Simulation summary

r2SCAN gives calcium metaborate dihydrate (space group C2/c) a strongest Raman line of 3374 cm-1, a strongest Raman line percent of area of 27, a strongest Raman line efficiency of 52 ×10⁻⁹ per cm per sr, a total Raman efficiency of 200 ×10⁻⁹ per cm per sr and a mean electronic permittivity of 2.62.
r2SCAN gives ordered In0.25Ga0.75N (space group P3m1) a strongest Raman line of 725 cm-1, a strongest Raman line percent of area of 38, a strongest Raman line efficiency of 450 ×10⁻⁹ per cm per sr, a total Raman efficiency of 1200 ×10⁻⁹ per cm per sr and a mean electronic permittivity of 6.13.
r2SCAN+rVV10 and r2SCAN predicts that defect chalcopyrite CdGa2Se4 (space group I-4) has a strongest Raman line of 138 cm-1, a strongest Raman line percent of area of 56, a strongest Raman line efficiency of 2700 ×10⁻⁹ per cm per sr, a total Raman efficiency of 4900 ×10⁻⁹ per cm per sr and a mean electronic permittivity of 6.62. In the lab, it shows an electronic permittivity of 6.2 (along c).
r2SCAN+rVV10 and r2SCAN gives Y2Ag2Te3S (space group Cm) a strongest Raman line of 158 cm-1, a strongest Raman line percent of area of 19, a strongest Raman line efficiency of 1200 ×10⁻⁹ per cm per sr, a total Raman efficiency of 6600 ×10⁻⁹ per cm per sr and a mean electronic permittivity of 9.42.
r2SCAN+rVV10 and r2SCAN predicts that Y2MgSe4 (space group Fd-3m) has a strongest Raman line of 123 cm-1, a strongest Raman line percent of area of 74, a strongest Raman line efficiency of 280 ×10⁻⁹ per cm per sr, a total Raman efficiency of 370 ×10⁻⁹ per cm per sr and a mean electronic permittivity of 5.60.
r2SCAN predicts that zinc thiogallate (space group P-42m) has a strongest Raman line of 264 cm-1, a strongest Raman line percent of area of 58, a strongest Raman line efficiency of 1100 ×10⁻⁹ per cm per sr, a total Raman efficiency of 1800 ×10⁻⁹ per cm per sr and a mean electronic permittivity of 5.55.
r2SCAN gives ordered Mg0.75Zn0.25O (space group P-43m) a strongest Raman line of 407 cm-1, a strongest Raman line percent of area of 37, a strongest Raman line efficiency of 12 ×10⁻⁹ per cm per sr, a total Raman efficiency of 32 ×10⁻⁹ per cm per sr and a mean electronic permittivity of 3.12.
r2SCAN gives zircon-type scandium vanadate (space group I41/amd) a strongest Raman line of 350 cm-1, a strongest Raman line percent of area of 24, a strongest Raman line efficiency of 490 ×10⁻⁹ per cm per sr, a total Raman efficiency of 2000 ×10⁻⁹ per cm per sr and a mean electronic permittivity of 4.66.
r2SCAN predicts that MgZnS2 (space group Cm) has a strongest Raman line of 99 cm-1, a strongest Raman line percent of area of 20, a strongest Raman line efficiency of 11 ×10⁻⁹ per cm per sr, a total Raman efficiency of 56 ×10⁻⁹ per cm per sr and a mean electronic permittivity of 4.52.
r2SCAN+rVV10 and r2SCAN gives alphaII-vanadium oxyphosphate a strongest Raman line of 927 cm-1, a strongest Raman line percent of area of 31, a strongest Raman line efficiency of 730 ×10⁻⁹ per cm per sr, a total Raman efficiency of 2300 ×10⁻⁹ per cm per sr and a mean electronic permittivity of 4.21.
r2SCAN gives zirconium molybdate (space group C2/c) a strongest Raman line of 1004 cm-1, a strongest Raman line percent of area of 18, a strongest Raman line efficiency of 430 ×10⁻⁹ per cm per sr, a total Raman efficiency of 2400 ×10⁻⁹ per cm per sr and a mean electronic permittivity of 4.55.
r2SCAN predicts that BaBi6O4(PO4)4 (space group P-1) has a strongest Raman line of 170 cm-1, a strongest Raman line percent of area of 9, a strongest Raman line efficiency of 83 ×10⁻⁹ per cm per sr, a total Raman efficiency of 910 ×10⁻⁹ per cm per sr and a mean electronic permittivity of 4.15.